Simulation summary

| compound | space group | case | functional | valence-band DOS effective mass m_d* from HSE06 [m_e] |
|---|---|---|---|---|
| CdBeTe2 | Cc | - | HSE06 with spin-orbit coupling where it matters, at 300 K | 0.47 |
| CdBeS2 | Pna2_1 | carriers: holes | HSE06 with spin-orbit coupling where it matters, at 300 K | 1.06 |
| InAlP2 | Pmn21 | - | HSE06 with spin-orbit coupling where it matters, at 300 K | 0.67 |
| β-Ga2Se3 | - | - | HSE06 with spin-orbit coupling where it matters, at 300 K | 0.88 |
| CdAl2Te4 | Pmn21 | carriers: holes | HSE06 with spin-orbit coupling where it matters, at 300 K | 0.52 |
| ordered Mg0.5Cd0.5S | Pna2_1 | carriers: holes | HSE06 with spin-orbit coupling where it matters, at 300 K | 2.06 |
| ordered Mg5.75Zn0.25SbAsN2 | Pmm2 | - | HSE06 with spin-orbit coupling where it matters, at 300 K | 0.34 |
| ZnInGaP4H4 | I-4 | - | HSE06 with spin-orbit coupling where it matters, at 300 K | 0.83 |
| ordered Cd0.125Zn0.875Se | F-43m | - | HSE06 with spin-orbit coupling where it matters, at 300 K | 1.09 |
| Ca26ThC27Se9 | P-6m2 | carriers: holes | HSE06 with spin-orbit coupling where it matters, at 300 K | 3.18 |
| Mg2ZnBeTe4 | Pmn2_1 | carriers: holes | HSE06 with spin-orbit coupling where it matters, at 300 K | 0.58 |
| MgHg2Te3 | Cc | - | HSE06 with spin-orbit coupling where it matters, at 300 K | 0.73 |
| ordered CdTe0.75Se0.25 | Pmm2 | - | HSE06 with spin-orbit coupling where it matters, at 300 K | 0.48 |
| ZnAl2Te4 | I-42m | carriers: holes | HSE06 with spin-orbit coupling where it matters, at 300 K | 0.46 |
| SrSnN2 | I-42d | - | HSE06 with spin-orbit coupling where it matters, at 300 K | 1.33 |
| CuAlTeS | I212121 | - | HSE06 with spin-orbit coupling where it matters, at 300 K | 0.53 |
| Th2N2Te | P42/nmc | - | HSE06 with spin-orbit coupling where it matters, at 300 K | 4.48 |
| InSe | Pnnm | carriers: holes | HSE06 with spin-orbit coupling where it matters, at 300 K | 0.99 |
| MgZnBe2Se4 | I-4 | - | HSE06 with spin-orbit coupling where it matters, at 300 K | 0.90 |
| AgGaSi3H2Br2Cl | C2/m | - | HSE06 with spin-orbit coupling where it matters, at 300 K | 1.21 |
| MgBe4Se2S3 | C2 | - | HSE06 with spin-orbit coupling where it matters, at 300 K | 0.88 |
| chalcopyrite CuBSe2 | I-42d | - | HSE06 with spin-orbit coupling where it matters, at 300 K | 0.52 |
| Mg9Sb2AsN3 | Cmmm | carriers: holes | HSE06 with spin-orbit coupling where it matters, at 300 K | 0.41 |
| LaInS2 | R-3m | - | HSE06 with spin-orbit coupling where it matters, at 300 K | 0.39 |
| Ca3Pb4S7 | R3 | carriers: holes | HSE06 with spin-orbit coupling where it matters, at 300 K | 0.98 |
| ordered GaSb0.125As0.875 | F-43m | - | HSE06 with spin-orbit coupling where it matters, at 300 K | 0.54 |
| CuAlSi2P4 | I-4 | - | HSE06 with spin-orbit coupling where it matters, at 300 K | 0.91 |
| MgBe2N2 | P-3m1 | - | HSE06 with spin-orbit coupling where it matters, at 300 K | 1.85 |
| chalcopyrite ZnSiAs2 | - | - | HSE06 with spin-orbit coupling where it matters, at 300 K | 0.34 |
| SrMgSbCl | P4/nmm | - | HSE06 with spin-orbit coupling where it matters, at 300 K | 1.12 |
| Ag2BeSiSe4 | Pc | carriers: holes | HSE06 with spin-orbit coupling where it matters, at 300 K | 0.75 |
| Hf2N2Te | P4_2/nmc | carriers: holes | HSE06 with spin-orbit coupling where it matters, at 300 K | 1.92 |